| compound | symmetry | case | method | remark | pair binding energy (negative = bound) [eV] |
|---|---|---|---|---|---|
| Nb7ReRh8 | Fmmm, orthorhombic | close dopant pair | HSE06 | doubtful: it includes the strain energy of another functional's geometry | 0.821 |
| Al4AsGa12N13P2 | P3m1, trigonal | middle dopant–dopant configuration | PBEsol | doubtful: the reference from which the result counts may be unsound | -1.786 |
| Ti4TaW13 | P3m1 | close pair | vdW-DF-cx | doubtful: it includes the strain energy of another functional's geometry | 0.158 |
| B3C2Hf15N10 | Cm, monoclinic | dopants far apart | rev-vdW-DF2 | doubtful: it includes the strain energy of another functional's geometry | 0.018 |
| Mg7N12P4Re | P1, triclinic | middle dopant–dopant configuration | TM | doubtful: it includes the strain energy of another functional's geometry | -2.987 |
| FeIn7Se8 | P3m1, trigonal | close dopant pair | PET-OMat-S+D3(BJ) (machine-learned potential) | - | 0.110 |
| Ge7SSbSe6Te | P1, triclinic | dopants far apart | HSE06 | doubtful: it includes the strain energy of another functional's geometry | -0.045 |
| IrPd4Pt5Si5 | C2, monoclinic | dopants far apart | r2SCAN | doubtful: the cells may differ in a second way, such as a distortion that only some of them made, so their differences needn't come from the stated change | -0.148 |
| As7B2Ga2In4N | P1, triclinic | close dopant pair | r2SCAN | doubtful: the reference from which the result counts may be unsound | -0.080 |
| Ag3Bi8CdS15 | Cm, monoclinic | dopants far apart | PBEsol | doubtful: the reference from which the result counts may be unsound | 0.185 |
| Pb19S15Se6Sn2 | Cm, monoclinic | dopants far apart | BEEF-vdW | doubtful: it includes the strain energy of another functional's geometry | -0.022 |
| N8PbY7 | P4/mmm, tetragonal | dopants far apart | PBEsol | doubtful | -0.223 |
| Mg3Sc5MnSi6 | Amm2 | close pair | SevenNet-l3i5 (machine-learned potential) | - | -0.202 |
| As5Ga2In6P2Te | Cm, monoclinic | close dopant pair | PET-MAD-S 1.6 (machine-learned potential) | - | 0.582 |
| CdPd8Te6 | Pm, monoclinic | middle dopant–dopant configuration | HSE12s | doubtful: it includes the strain energy of another functional's geometry | 0.006 |
| F16La3Na3O2Sr3 | P1, triclinic | dopants far apart | vdW-DF-cx | doubtful: it includes the strain energy of another functional's geometry | -0.075 |